Calculated properties

regular Sn-O bond near the interface of amorphous SiO2 on rutile SnO2(101), 0.8 Å into the rutile SnO2 from interface 1, total charge 0, reaction: Sn-O + H2 → Sn-H + H-O by r2SCAN meta-GGA (remark: one path at one site in one model; the bonds that change differ from those named; only H's modes are counted; not checked against measurements) => ZPE(TS) − ZPE(initial state), H isotope -0.102 eV, forward-barrier shift from zero-point motion with deuterium -0.072 eV, zero-point energy correction to the reverse barrier for hydrogen -0.117 eV, zero-point energy correction to the reverse barrier for deuterium -0.083 eV, ΔZPE of reaction for H 0.015 eV, zero-point energy correction to the reaction energy, with deuterium 0.011 eV
V_O near the nitrided SiO2/polar-face 4H-SiC interface, 0.4 Å into the amorphous SiO2 from interface 1, the Si face, (0001), of 4H-SiC against nitrided SiO2, total charge 0, reaction: Si-Si + HF → Si-F + H-Si by r2SCAN meta-GGA (remark: one path at one site in one model; may include a change elsewhere in the stack; only H's modes are counted; not checked against measurements) => ZPE(TS) − ZPE(initial state), H isotope -0.156 eV, forward-barrier shift from zero-point motion with deuterium -0.110 eV, zero-point energy correction to the reverse barrier for hydrogen -0.100 eV, zero-point energy correction to the reverse barrier for deuterium -0.071 eV, ΔZPE of reaction for H -0.056 eV, zero-point energy correction to the reaction energy, with deuterium -0.039 eV
three-coordinated Si defect (2 × Si, 1 × O neighbors) near the interface of Si(001) with HfO2, 0.4 Å into the Si from interface 1, the upper (001) face of Si against HfO2, total charge -1, reaction: Si-H → H in one of that atom's back bonds by r2SCAN meta-GGA (remark: one path at one site in one model; a carrier stays in the bands, so the reacting atoms have another charge; only H's modes are counted; the same calculation in HSE06 missed its lab check) => ZPE(TS) − ZPE(initial state), H isotope -0.064 eV, forward-barrier shift from zero-point motion with deuterium -0.045 eV, zero-point energy correction to the reverse barrier for hydrogen -0.028 eV, zero-point energy correction to the reverse barrier for deuterium -0.020 eV, ΔZPE of reaction for H -0.036 eV, zero-point energy correction to the reaction energy, with deuterium -0.026 eV
V_O near the interface of orthorhombic Hf0.5Zr0.5O2 with its (100) face on amorphous Al2O3, 2.3 Å into the amorphous Al2O3 from interface 1, total charge 0, reaction: the O vacancy + H2 → 2 H on its cations by r2SCAN meta-GGA (remark: one path at one site in one model; only H's modes are counted; not checked against measurements) => ZPE(TS) − ZPE(initial state), H isotope -0.061 eV, forward-barrier shift from zero-point motion with deuterium -0.043 eV, zero-point energy correction to the reverse barrier for hydrogen -0.034 eV, zero-point energy correction to the reverse barrier for deuterium -0.024 eV, ΔZPE of reaction for H -0.027 eV, zero-point energy correction to the reaction energy, with deuterium -0.019 eV
a Ge dangling bond (backed by three Ge) near the interface of Al2O3 on Ge(001), 0.6 Å into the Ge from interface 2, the lower (001) face of Ge against Al2O3, total charge 0, reaction: Ge-H → bare Ge + H in a nearby bond by r2SCAN meta-GGA (remark: one path at one site in one model; only H's modes are counted; not checked against measurements) => ZPE(TS) − ZPE(initial state), H isotope -0.074 eV, forward-barrier shift from zero-point motion with deuterium -0.052 eV, zero-point energy correction to the reverse barrier for hydrogen -0.046 eV, zero-point energy correction to the reverse barrier for deuterium -0.033 eV, ΔZPE of reaction for H -0.027 eV, zero-point energy correction to the reaction energy, with deuterium -0.019 eV
Ga DB backed by three As atoms near the In0.5Ga0.5As(110)/Al2O3 interface, 1.2 Å into the In0.5Ga0.5As from interface 1, the upper (110) face of In0.5Ga0.5As against Al2O3, total charge 0, reaction: Ga-H + HF → Ga-F + H2 by r2SCAN meta-GGA (remark: one path at one site in one model; the start was held apart, and is no minimum; a doubtful saddle; no saddle lies above both ends; only H's modes are counted; not checked against measurements) => ZPE(TS) − ZPE(initial state), H isotope 0.000 eV, forward-barrier shift from zero-point motion with deuterium 0.000 eV, zero-point energy correction to the reverse barrier for hydrogen 0.022 eV, zero-point energy correction to the reverse barrier for deuterium 0.015 eV, ΔZPE of reaction for H -0.022 eV, zero-point energy correction to the reaction energy, with deuterium -0.015 eV
a Ga dangling bond (backed by three N) near the interface of Si3N4 on the polar faces of GaN, 0.6 Å into the GaN from interface 1, the Ga face, (0001), of GaN against Si3N4, total charge 0, reaction: Ga• + HF → Ga-F + H by r2SCAN meta-GGA (remark: one path at one site in one model; the released atom ends up bonded, not free; an end point may not be fully relaxed; more than one step, with one saddle converged; the path dips below its end; only H's modes are counted; not checked against measurements) => ZPE(TS) − ZPE(initial state), H isotope 0.001 eV, forward-barrier shift from zero-point motion with deuterium 0.001 eV, zero-point energy correction to the reverse barrier for hydrogen -0.135 eV, zero-point energy correction to the reverse barrier for deuterium -0.096 eV, ΔZPE of reaction for H 0.137 eV, zero-point energy correction to the reaction energy, with deuterium 0.097 eV
a Si dangling bond (backed by two Si and one O) near the interface of SiO2 on Si(001), 1.2 Å into the Si from interface 1, total charge +1, reaction: Si-H + H in a bond of the channel → bare Si + H2 by r2SCAN meta-GGA (remark: one path at one site in one model; the reactants have a lower arrangement; only H's modes are counted; the same calculation in HSE06 missed its lab check) => ZPE(TS) − ZPE(initial state), H isotope -0.082 eV, forward-barrier shift from zero-point motion with deuterium -0.058 eV, zero-point energy correction to the reverse barrier for hydrogen 0.005 eV, zero-point energy correction to the reverse barrier for deuterium 0.003 eV, ΔZPE of reaction for H -0.087 eV, zero-point energy correction to the reaction energy, with deuterium -0.061 eV
near-interface V_O, amorphous HfO2 on 1L WS2, 2.1 Å into the amorphous HfO2 from interface 1, total charge 0, reaction: the O vacancy + H2 → 2 H on its cations by r2SCAN+rVV10 (remark: one path at one site in one model; only H's modes are counted, with one too many at the saddle; not checked against measurements) => ZPE(TS) − ZPE(initial state), H isotope -0.060 eV, forward-barrier shift from zero-point motion with deuterium -0.042 eV, zero-point energy correction to the reverse barrier for hydrogen -0.004 eV, zero-point energy correction to the reverse barrier for deuterium -0.003 eV, ΔZPE of reaction for H -0.056 eV, zero-point energy correction to the reaction energy, with deuterium -0.040 eV
regular Al–Sn bond near the a-Al2O3/SnO(001) interface, 0.7 Å into the SnO from interface 1, total charge +1, reaction: Al-H-Sn → Al-Sn + H on a nearby anion by r2SCAN+rVV10 (remark: one path at one site in one model; only H's modes are counted; not checked against measurements) => ZPE(TS) − ZPE(initial state), H isotope -0.078 eV, forward-barrier shift from zero-point motion with deuterium -0.055 eV, zero-point energy correction to the reverse barrier for hydrogen -0.169 eV, zero-point energy correction to the reverse barrier for deuterium -0.120 eV, ΔZPE of reaction for H 0.091 eV, zero-point energy correction to the reaction energy, with deuterium 0.064 eV
three-coordinated Ge defect (2 × Ge, 1 × O neighbors) near the interface of Ge(001) with HfO2, 0.4 Å into the Ge from interface 2, the lower (001) face of Ge against HfO2, total charge 0, reaction: among the atoms of Ge• + HF, a step that breaks Ge-O, O-Hf, O-Hf, O-Hf, Hf-O, Hf-O, Hf-O, O-Hf, O-Hf, O-Hf, O-H and Hf-F and forms Ge-F and Ge-H by r2SCAN meta-GGA (remark: one path at one site in one model; a more direct path may be much lower; the start was held apart, and is no minimum; may include a change elsewhere in the stack; more than one step, with one saddle converged; the path dips below its start; only H's modes are counted; not checked against measurements) => ZPE(TS) − ZPE(initial state), H isotope -0.175 eV, forward-barrier shift from zero-point motion with deuterium -0.124 eV, zero-point energy correction to the reverse barrier for hydrogen -0.075 eV, zero-point energy correction to the reverse barrier for deuterium -0.053 eV, ΔZPE of reaction for H -0.100 eV, zero-point energy correction to the reaction energy, with deuterium -0.070 eV
reaction Mo((CH3)3CN)2(N(CH3)2)2* → Mo((CH3)3CN)2(CH3NCH2)(N(CH3)2)* + H* on Si-terminated Mo3Si(110) by rev-vdW-DF2 => ΔZPE‡ (forward) -0.11 eV
threefold-coordinated In atom (two P neighbors, one O neighbor, one dangling bond) near the Al2O3/In-terminated InP(001) interface, 0.4 Å into the InP from interface 2, the lower cation-terminated (001) face of InP against Al2O3, total charge +1, reaction: In-H → bare In + H in a nearby bond by r2SCAN meta-GGA (remark: one path at one site in one model; the bonds that change differ from those named; the products have a lower arrangement; only H's modes are counted; not checked against measurements) => ZPE(TS) − ZPE(initial state), H isotope -0.045 eV, forward-barrier shift from zero-point motion with deuterium -0.032 eV, zero-point energy correction to the reverse barrier for hydrogen -0.069 eV, zero-point energy correction to the reverse barrier for deuterium -0.049 eV, ΔZPE of reaction for H 0.024 eV, zero-point energy correction to the reaction energy, with deuterium 0.017 eV
regular Si-O bond near the interface of HfO2/SiO2 on Si(110), 1.0 Å into the amorphous SiO2 from interface 1, the upper (110) face of Si against SiO2, total charge 0, reaction: among the atoms of Si-O + H2, a step that breaks H-H and forms O-H and Si-H by r2SCAN meta-GGA (remark: one path at one site in one model; a more direct path may be much lower; may include a change elsewhere in the stack; the reactants have a lower arrangement; only H's modes are counted, with one too many at the saddle; not checked against measurements) => ZPE(TS) − ZPE(initial state), H isotope 0.083 eV, forward-barrier shift from zero-point motion with deuterium 0.059 eV, zero-point energy correction to the reverse barrier for hydrogen -0.045 eV, zero-point energy correction to the reverse barrier for deuterium -0.032 eV, ΔZPE of reaction for H 0.127 eV, zero-point energy correction to the reaction energy, with deuterium 0.090 eV
an O vacancy near the interface of HfO2/SiO2 on Si0.75Ge0.25(001) strained to Si, 2.6 Å into the amorphous SiO2 from interface 1, the upper (001) face of Si0.75Ge0.25 against SiO2, total charge 0, reaction: among the atoms of Si-Si + HF, a step that breaks F-H and forms Hf-O, O-Hf, Si-H and Si-F by r2SCAN meta-GGA (remark: one path at one site in one model; a more direct path may be much lower; the reactants have a lower arrangement; only H's modes are counted; not checked against measurements) => ZPE(TS) − ZPE(initial state), H isotope -0.151 eV, forward-barrier shift from zero-point motion with deuterium -0.107 eV, zero-point energy correction to the reverse barrier for hydrogen -0.122 eV, zero-point energy correction to the reverse barrier for deuterium -0.086 eV, ΔZPE of reaction for H -0.029 eV, zero-point energy correction to the reaction energy, with deuterium -0.021 eV